Simulation summary

Formula & Symmetry & System & Theory & Remark & Result \\
\hline
orthorhombic zirconium disilicide & Cmcm & freestanding 1.1 nm (001) film, 6-atomic-layer film with current flowing along [1$\bar{1}$0] at 300 K & PBEsol + non-self-consistent spin-orbit coupling on rescaled r2SCAN geometries & not checked against measurements & ballistic conductance per unit width 3.82 G₀/nm; Sharvin conductance per unit cross section G$_{Sh}$/A 0.272 ×10¹⁵ S/m²; ratio of ballistic conductance per cross-sectional area to that of the bulk 1.13; bulk-normalized conductivity (CRTA, same τ as bulk) 1.11 \\
orthorhombic Cu$_{3}$Al & Pmmn & freestanding 0.45 nm (001) film, 4-layer slab, symmetric Al/Cu termination with the cut plane 0.77 Å above the nearest Cu layer beneath it, a shorter than b, T = 300 K, transport along [010] & PBEsol on rescaled r2SCAN geometries & not checked against measurements & ballistic conductance per unit width 8.26 G₀/nm; Sharvin conductance per unit cross section G$_{Sh}$/A 1.43 ×10¹⁵ S/m²; ratio of ballistic conductance per cross-sectional area to that of the bulk 1.49; bulk-normalized conductivity (CRTA, same τ as bulk) 1.64 \\
Al3Hf & I4/mmm & free-standing 1.11 nm thick (001) film, D022 structure, 5 atomic layers, both faces Al-terminated, 300 K, current along [010] & RPBE on rescaled r2SCAN geometries & not checked against measurements & G$_{ball}$/W (ΔE$_{F}$ = -0.2 eV) 6.52 G₀/nm; G$_{ball}$/W (ΔE$_{F}$ = -0.1 eV) 6.49 G₀/nm; G$_{ball}$/W (ΔE$_{F}$ = +0.1 eV) 6.78 G₀/nm; G$_{ball}$/W (ΔE$_{F}$ = +0.2 eV) 6.50 G₀/nm \\
hexagonal molybdenum monophosphide & P$\bar{6}$m2 & freestanding 1.12 nm (10$\bar{1}$0) film, 8 atomic planes, asymmetric terminations, P-terminated upper surface with an ordered array of 9.7 O adatoms per nm², 300 K, current parallel to [0001] & PBEsol + non-self-consistent spin-orbit coupling on rescaled r2SCAN geometries & not checked against measurements & G$_{ball}$/W (ΔE$_{F}$ = -0.2 eV) 7.91 G₀/nm; G$_{ball}$/W (ΔE$_{F}$ = -0.1 eV) 7.48 G₀/nm; G$_{ball}$/W (ΔE$_{F}$ = +0.1 eV) 7.26 G₀/nm; G$_{ball}$/W (ΔE$_{F}$ = +0.2 eV) 6.92 G₀/nm \\
tetragonal zirconium trialuminide & I4/mmm & freestanding 0.42 nm (110) film, 3-atomic-layer D023 slab, both terminations Al, 300 K, in-plane current along [1$\bar{1}$0] & PBEsol on rescaled r2SCAN geometries & not checked against measurements; partly reconstructed from the ideal cut; very sensitive to the Fermi level & ballistic conductance per unit width 2.57 G₀/nm; Sharvin conductance per unit cross section G$_{Sh}$/A 0.471 ×10¹⁵ S/m²; ratio of ballistic conductance per cross-sectional area to that of the bulk 1.08; bulk-normalized conductivity (CRTA, same τ as bulk) 0.837 \\
hexagonal tantalum disilicide & P6$_{2}$22 & freestanding 1.2 nm (10$\bar{1}$0) film, atomic layers: 17, termination: Si on both faces, as-cut spacing to next Si layer: 0.66 Å, temperature: 300 K, transport direction: [1$\bar{2}$10] & DFT (r2SCAN) & not checked against measurements & G$_{ball}$/W (ΔE$_{F}$ = -0.2 eV) 3.80 G₀/nm; G$_{ball}$/W (ΔE$_{F}$ = -0.1 eV) 3.59 G₀/nm; G$_{ball}$/W (ΔE$_{F}$ = +0.1 eV) 4.63 G₀/nm; G$_{ball}$/W (ΔE$_{F}$ = +0.2 eV) 3.83 G₀/nm \\
hexagonal cobalt metal & P6$_{3}$/mmc & freestanding 1.19 nm (0001) film, 6 atomic planes, ordered array of 9.6 F adatoms per nm² on the upper surface, at 300 K, current flow in the [1$\bar{1}$00] direction & RPBE on rescaled PBEsol geometries & not checked against measurements & ballistic conductance per unit width 15.0 G₀/nm; Sharvin conductance per unit cross section G$_{Sh}$/A 0.953 ×10¹⁵ S/m²; ratio of ballistic conductance per cross-sectional area to that of the bulk 0.920; bulk-normalized conductivity (CRTA, same τ as bulk) 0.883; majority-spin ballistic conductance fraction G$_{maj}$/(G$_{maj}$ + G$_{min}$) 44 % \\
cubic metallic rhodium & Fm$\bar{3}$m & freestanding 1.21 nm (110) film, 9 atomic planes, ordered array of 9.8 N adatoms per nm² on the upper surface, at 300 K, current flow in the [001] direction & PBEsol on rescaled r2SCAN geometries & not checked against measurements; functionals differ widely on its moments & ballistic conductance per unit width 17.4 G₀/nm; Sharvin conductance per unit cross section G$_{Sh}$/A 1.12 ×10¹⁵ S/m²; ratio of ballistic conductance per cross-sectional area to that of the bulk 0.470; bulk-normalized conductivity (CRTA, same τ as bulk) 0.198; ballistic conductance ratio G/G$_{clean}$ (same crystallographic direction) 0.694 \\
cubic triniobium aluminide & Pm$\bar{3}$n & freestanding 0.64 nm (110) film, [1$\bar{1}$0] transport at 300 K, 7 atomic layers, two Nb-terminated surfaces with an as-cut outer Nb–Al interlayer distance of 0.92 Å & DFT (r2SCAN) & not checked against measurements & ballistic conductance per unit width 4.05 G₀/nm; Sharvin conductance per unit cross section G$_{Sh}$/A 0.488 ×10¹⁵ S/m²; ratio of ballistic conductance per cross-sectional area to that of the bulk 0.487; bulk-normalized conductivity (CRTA, same τ as bulk) 0.527 \\
cubic PtAl & P2$_{1}$3 & freestanding 3.1 nm (110) film, 54-atomic-layer slab, Al-terminated on both sides, unrelaxed spacing of 0.65 Å to the subsurface Al/Pt layer, T = 300 K, transport along [001] & PBEsol on rescaled r2SCAN geometries & not checked against measurements & G$_{ball}$/W (ΔE$_{F}$ = -0.2 eV) 11.5 G₀/nm; G$_{ball}$/W (ΔE$_{F}$ = -0.1 eV) 9.69 G₀/nm; G$_{ball}$/W (ΔE$_{F}$ = +0.1 eV) 9.47 G₀/nm; G$_{ball}$/W (ΔE$_{F}$ = +0.2 eV) 8.78 G₀/nm \\
orthorhombic dinickel silicide & Pnma & freestanding 1.23 nm (100) film, atomic layers: 30, termination: Ni on both faces, as-cut spacing to next Ni layer: 0.63 Å, temperature: 300 K, transport direction: [010] & RPBE on rescaled r2SCAN geometries & not checked against measurements & G$_{ball}$/W (ΔE$_{F}$ = -0.2 eV) 10.6 G₀/nm; G$_{ball}$/W (ΔE$_{F}$ = -0.1 eV) 10.2 G₀/nm; G$_{ball}$/W (ΔE$_{F}$ = +0.1 eV) 6.79 G₀/nm; G$_{ball}$/W (ΔE$_{F}$ = +0.2 eV) 6.62 G₀/nm \\
Ti & P63/mmc & free-standing 1.27 nm thick (10-10) film, 10 atomic layers, both faces Ti-terminated and cut 0.85 Å above the next layer, 300 K, current along [0001] & DFT (r2SCAN) & not checked against measurements; magnetic here, unlike the bulk, perhaps spuriously; functionals differ widely on its moments & ballistic conductance per unit width 9.00 G₀/nm; Sharvin conductance per unit cross section G$_{Sh}$/A 0.548 ×10¹⁵ S/m²; ratio of ballistic conductance per cross-sectional area to that of the bulk 0.800; bulk-normalized conductivity (CRTA, same τ as bulk) 0.659; majority-spin ballistic conductance fraction G$_{maj}$/(G$_{maj}$ + G$_{min}$) 47 % \\
tetragonal niobium monoarsenide & I4$_{1}$md & freestanding 1.73 nm (100) film, 10-atomic-layer film with current flowing along [001] at 300 K & PBEsol + non-self-consistent spin-orbit coupling on rescaled r2SCAN geometries & not checked against measurements; functionals differ widely on its moments; very sensitive to the Fermi level & G$_{ball}$/W (ΔE$_{F}$ = -0.2 eV) 2.19 G₀/nm; G$_{ball}$/W (ΔE$_{F}$ = -0.1 eV) 1.88 G₀/nm; G$_{ball}$/W (ΔE$_{F}$ = +0.1 eV) 3.34 G₀/nm; G$_{ball}$/W (ΔE$_{F}$ = +0.2 eV) 3.60 G₀/nm \\
Pt2Si & I4/mmm & free-standing 1.32 nm thick (101) film, 12 atomic layers, both faces Pt-terminated and cut 0.82 Å above the next Si layer, 300 K, current along [1-1-1] & DFT (r2SCAN) & not checked against measurements & G$_{ball}$/W (ΔE$_{F}$ = -0.2 eV) 6.37 G₀/nm; G$_{ball}$/W (ΔE$_{F}$ = -0.1 eV) 6.26 G₀/nm; G$_{ball}$/W (ΔE$_{F}$ = +0.1 eV) 9.56 G₀/nm; G$_{ball}$/W (ΔE$_{F}$ = +0.2 eV) 9.84 G₀/nm \\
tetragonal Os$_{2}$Al$_{3}$ & I4/mmm & freestanding 2.2 nm (110) film, 10-atomic-layer film with current flowing along [1$\bar{1}$$\bar{1}$] at 300 K & PBEsol on rescaled r2SCAN geometries & not checked against measurements & G$_{ball}$/W (ΔE$_{F}$ = -0.2 eV) 11.4 G₀/nm; G$_{ball}$/W (ΔE$_{F}$ = -0.1 eV) 9.97 G₀/nm; G$_{ball}$/W (ΔE$_{F}$ = +0.1 eV) 7.69 G₀/nm; G$_{ball}$/W (ΔE$_{F}$ = +0.2 eV) 7.02 G₀/nm \\
trigonal Pd$_{2}$Al$_{3}$ & P$\bar{3}$m1 & freestanding 0.52 nm (0001) film, [11$\bar{2}$0] transport at 300 K, 5 atomic layers, two Al-terminated surfaces with an as-cut outer Al–Pd interlayer distance of 1.02 Å & RPBE on rescaled r2SCAN geometries & not checked against measurements & ballistic conductance per unit width 4.69 G₀/nm; Sharvin conductance per unit cross section G$_{Sh}$/A 0.695 ×10¹⁵ S/m²; ratio of ballistic conductance per cross-sectional area to that of the bulk 1.27; bulk-normalized conductivity (CRTA, same τ as bulk) 1.27 \\
cubic molybdenum & Im$\bar{3}$m & freestanding 0.46 nm (111) film, 5-atomic-layer film with current flowing along [10$\bar{1}$] at 300 K & RPBE on rescaled r2SCAN geometries & not checked against measurements; very sensitive to the Fermi level & ballistic conductance per unit width 1.47 G₀/nm; Sharvin conductance per unit cross section G$_{Sh}$/A 0.249 ×10¹⁵ S/m²; ratio of ballistic conductance per cross-sectional area to that of the bulk 0.213 \\
TaN & Fm-3m & free-standing 1.14 nm thick (111) film, 9 atomic layers, both faces Ta-terminated, 300 K, current along [1-21] & DFT (r2SCAN) & not checked against measurements & ballistic conductance per unit width 14.3 G₀/nm; Sharvin conductance per unit cross section G$_{Sh}$/A 0.971 ×10¹⁵ S/m²; ratio of ballistic conductance per cross-sectional area to that of the bulk 0.587; bulk-normalized conductivity (CRTA, same τ as bulk) 0.356 \\
cubic metallic silver & Fm$\bar{3}$m & freestanding 1.19 nm (111) film, 5 atomic planes, ordered array of 6.9 N adatoms per nm² on the upper surface, at 300 K, current flow in the [10$\bar{1}$] direction & PBEsol on rescaled r2SCAN geometries & not checked against measurements; functionals differ widely on its moments & ballistic conductance per unit width 8.44 G₀/nm; Sharvin conductance per unit cross section G$_{Sh}$/A 0.559 ×10¹⁵ S/m²; ratio of ballistic conductance per cross-sectional area to that of the bulk 0.605; bulk-normalized conductivity (CRTA, same τ as bulk) 0.365; ballistic conductance ratio G/G$_{clean}$ (same crystallographic direction) 0.603 \\
HfN & Fm-3m & free-standing 0.68 nm thick (100) film, 3 atomic layers, 300 K, current along [011] & RPBE on rescaled r2SCAN geometries & not checked against measurements & G$_{ball}$/W (ΔE$_{F}$ = -0.2 eV) 6.65 G₀/nm; G$_{ball}$/W (ΔE$_{F}$ = -0.1 eV) 7.28 G₀/nm; G$_{ball}$/W (ΔE$_{F}$ = +0.1 eV) 9.19 G₀/nm; G$_{ball}$/W (ΔE$_{F}$ = +0.2 eV) 9.30 G₀/nm \\
Al2Sc & Fd-3m & free-standing 2.84 nm thick (111) film, 25 atomic layers, both faces Al-terminated and cut 1.64 Å above the next Sc layer, 300 K, current along [10-1] & DFT (r2SCAN) & not checked against measurements & G$_{ball}$/W (ΔE$_{F}$ = -0.2 eV) 17.9 G₀/nm; G$_{ball}$/W (ΔE$_{F}$ = -0.1 eV) 18.1 G₀/nm; G$_{ball}$/W (ΔE$_{F}$ = +0.1 eV) 13.6 G₀/nm; G$_{ball}$/W (ΔE$_{F}$ = +0.2 eV) 12.3 G₀/nm \\
cubic tantalum(IV) carbide & Fm$\bar{3}$m & freestanding 1.11 nm (110) film, 7-atomic-layer film with current flowing along [001] at 300 K & RPBE on rescaled r2SCAN geometries & not checked against measurements & G$_{ball}$/W (ΔE$_{F}$ = -0.2 eV) 10.2 G₀/nm; G$_{ball}$/W (ΔE$_{F}$ = -0.1 eV) 9.86 G₀/nm; G$_{ball}$/W (ΔE$_{F}$ = +0.1 eV) 10.6 G₀/nm; G$_{ball}$/W (ΔE$_{F}$ = +0.2 eV) 10.7 G₀/nm \\
Au & Fm-3m & free-standing 0.71 nm thick (111) film, 3 atomic layers, with 6.8 F atoms/nm² adsorbed in an ordered layer on the top face, 300 K, current along [1-21] & PBEsol + non-self-consistent spin-orbit coupling on rescaled r2SCAN geometries & not checked against measurements & G$_{ball}$/W (ΔE$_{F}$ = -0.2 eV) 6.65 G₀/nm; G$_{ball}$/W (ΔE$_{F}$ = -0.1 eV) 6.73 G₀/nm; G$_{ball}$/W (ΔE$_{F}$ = +0.1 eV) 6.81 G₀/nm; G$_{ball}$/W (ΔE$_{F}$ = +0.2 eV) 6.84 G₀/nm \\
CoSi & P213 & free-standing 0.76 nm thick (111) film, 12 atomic layers, unlike faces with the top one Co-terminated and cut 0.71 Å above the next Si layer, with 3 Cl atoms/nm² adsorbed in an ordered layer on the top face, 300 K, current along [10-1] & PBEsol on rescaled r2SCAN geometries & not checked against measurements; functionals differ widely on its moments & G$_{ball}$/W (ΔE$_{F}$ = -0.2 eV) 2.94 G₀/nm; G$_{ball}$/W (ΔE$_{F}$ = -0.1 eV) 2.90 G₀/nm; G$_{ball}$/W (ΔE$_{F}$ = +0.1 eV) 2.66 G₀/nm; G$_{ball}$/W (ΔE$_{F}$ = +0.2 eV) 2.89 G₀/nm \\
hexagonal vanadium disilicide & P6$_{2}$22 & freestanding 1.9 nm (0001) film, 9-atomic-layer film with current flowing along [11$\bar{2}$0] at 300 K & DFT (r2SCAN) & not checked against measurements; magnetic here, unlike the bulk, perhaps spuriously & ballistic conductance per unit width 6.48 G₀/nm; Sharvin conductance per unit cross section G$_{Sh}$/A 0.265 ×10¹⁵ S/m²; ratio of ballistic conductance per cross-sectional area to that of the bulk 0.649; bulk-normalized conductivity (CRTA, same τ as bulk) 0.721; majority-spin ballistic conductance fraction G$_{maj}$/(G$_{maj}$ + G$_{min}$) 45 % \\
cubic osmium monosilicide & Pm$\bar{3}$m & freestanding 0.42 nm (111) film, 5 atomic layers thick, Si-terminated top and bottom, current in the [1$\bar{2}$1] direction at 300 K & DFT (r2SCAN) & not checked against measurements & G$_{ball}$/W (ΔE$_{F}$ = -0.2 eV) 3.27 G₀/nm; G$_{ball}$/W (ΔE$_{F}$ = -0.1 eV) 3.68 G₀/nm; G$_{ball}$/W (ΔE$_{F}$ = +0.1 eV) 4.07 G₀/nm; G$_{ball}$/W (ΔE$_{F}$ = +0.2 eV) 3.54 G₀/nm \\
tetragonal Ru$_{2}$Al$_{3}$ & I4/mmm & freestanding 1.31 nm (110) film, 6-atomic-layer film with current flowing along [1$\bar{1}$0] at 300 K & RPBE on rescaled r2SCAN geometries & not checked against measurements & ballistic conductance per unit width 8.16 G₀/nm; Sharvin conductance per unit cross section G$_{Sh}$/A 0.478 ×10¹⁵ S/m²; ratio of ballistic conductance per cross-sectional area to that of the bulk 0.954; bulk-normalized conductivity (CRTA, same τ as bulk) 0.602 \\
HfSi2 & Cmcm & free-standing 0.73 nm thick (001) film, 4 atomic layers, 300 K, current along [100] & PBEsol on rescaled r2SCAN geometries & not checked against measurements & ballistic conductance per unit width 4.07 G₀/nm; Sharvin conductance per unit cross section G$_{Sh}$/A 0.436 ×10¹⁵ S/m²; ratio of ballistic conductance per cross-sectional area to that of the bulk 1.16; bulk-normalized conductivity (CRTA, same τ as bulk) 0.869 \\
cubic nickel & Fm$\bar{3}$m & freestanding 1.1 nm (110) film, 9-atomic-layer film with current flowing along [001] at 300 K & RPBE on rescaled PBEsol geometries & not checked against measurements & G$_{ball}$/W (ΔE$_{F}$ = -0.2 eV) 15.0 G₀/nm; G$_{ball}$/W (ΔE$_{F}$ = -0.1 eV) 16.8 G₀/nm; G$_{ball}$/W (ΔE$_{F}$ = +0.1 eV) 19.7 G₀/nm; G$_{ball}$/W (ΔE$_{F}$ = +0.2 eV) 16.7 G₀/nm \\
tetragonal niobium monophosphide & I4$_{1}$md & freestanding 1.09 nm (112) film, 10 atomic planes, asymmetric terminations, Nb-terminated upper surface with an ordered array of 3.4 O adatoms per nm², 300 K, current parallel to [11$\bar{1}$] & PBEsol + non-self-consistent spin-orbit coupling on rescaled r2SCAN geometries & not checked against measurements & ballistic conductance per unit width 2.29 G₀/nm; Sharvin conductance per unit cross section G$_{Sh}$/A 0.163 ×10¹⁵ S/m²; ratio of ballistic conductance per cross-sectional area to that of the bulk 4.63; bulk-normalized conductivity (CRTA, same τ as bulk) 2.64 \\